Ru (0001), bare, (cyclopentadienyl)tris(dimethylamido)hafnium adsorbed on a full inhibitor layer of bis(dimethylamino)dimethylsilane (bound by SiMe2(NMe2)2 → SiC6H17N2* + ½ H2; 1.9 per nm²), 1.57 nm² supercell
functional: r2SCAN+rVV10
remark: not checked against measurements
energy of molecular adsorption, with negative values meaning bound: -0.80 eV

atomic Cl adsorbed on Mo(110), with half a layer of O in threefold hollows (2×1), coverage of 0.89 nm⁻²
functional: r2SCAN+rVV10
remark: not checked against measurements
adsorption energy, defined as E(adsorbate/surface) − E(surface) − E(free adsorbate): -3.97 eV
ΔE_ads relative to ½ Cl₂(g): -2.66 eV

clean C54-TiSi₂(001), reaction Mo(NMe2)4 → C8H23MoN4* + H* (by C-H scission; Mo(NMe2)4 = tetrakis(dimethylamido)molybdenum), 1.57 nm² supercell, gas pressure 10 Pa
functional: transition-state theory on r2SCAN+rVV10
remark: this method missed its lab check on sticking probabilities; other bonds change too; the slab has a lower form
activation energy for reaction out of the adsorbed state from the Arrhenius equation at 250 °C: 0.61 eV
log10(ν / s⁻¹) of the reaction out of the adsorbed state at 250 °C: 12.3
log k (base 10, k in s⁻¹) for the surface reaction from the adsorbed state at 250 °C: 6.4
lg(k_rev/s⁻¹), T = 250 °C: 11.4
log10 of the reactive uptake coefficient at 250 °C: 0.0

InGaZnO4 (P2/m), W on In's site next to a vacancy of Ga, Ga and Zn ordered in rows, charge +2, spin 1, on the In site with 6 O at a mean 2.19 Å, about C1 symmetry, nucleus: Ga with 5 O at 1.86 to 2.17 Å, 4.01 Å from the atom with the most spin
functional: DD-PBE0 on HSE06 geometries
nuclear quadrupole coupling constant (NQCC) of gallium-69: -13.3 MHz
Voronoi spin population of the atom: -0.010 electrons

gas-phase dissociative electron attachment e⁻ + SiMe3Et → SiMe2Et + CH3⁻
functional: CCSD(T)//ωB97X-D3(BJ)
remark: not checked against measurements
thermochemical threshold Eth(0 K): 3.88 eV

scandium trialuminide (Al₃Sc) (Pm3̄m), randomly distributed H interstitials, defect-to-lattice-site ratio 5.8:100, initialized at the site selected by a machine-learned force field
functional: DFT (PBEsol)
remark: the interstitials may not be on their most stable site
atomic RMSD from ideal lattice sites: 0.06 angstrom
largest principal strain against the perfect crystal at equal volume (in any cell, uncertain by up to 2 points): 0.4 %
mean number of aluminum neighbours around an interstitial: 3
mean number of scandium neighbours around an interstitial: 1

aqueous cleavage of the Sn-O bond of Sn(OH)3-OZn(OH)(H2O)2 (a cluster model of an oxide of In, Ga, Zn or Sn, such as IGZO or ITO) by H3PO4, with 3 extra explicit water molecules and 1 M etchant, route where the new group first attaches to the metal
functional: r2SCAN-D4/SMD//B3LYP-D4
remark: this method missed its lab check; in ωB97M-V/SMD it lies below a neighboring minimum, so is no barrier from that side; includes the metal's uptake of water; the metal may hold too few waters; forms with a further bridge, which can be much lower, were left out
G(TS2) − G(separated reactants) for H transfer at 25 °C: -126.6 kJ/mol

Cu (111), bare, reaction RuO4 → RuO4* (between the inhibitors) at a full inhibitor layer of benzenethiol (bound by PhSH → C6H5S* + ½ H2; 5.4 per nm²), less one molecule per cell,, 1.48 nm² supercell, gas pressure 10 Pa
functional: transition-state theory on r2SCAN+rVV10
remark: not checked against measurements; from a constrained structure, not a true saddle; the inhibitors move aside, over an unknown barrier; the top may be a constrained point on the way into the layer; with estimated vibrations
lg(k_rev/s⁻¹), T = 250 °C: -11.6
log10 of the reactive uptake coefficient at 250 °C: -2.3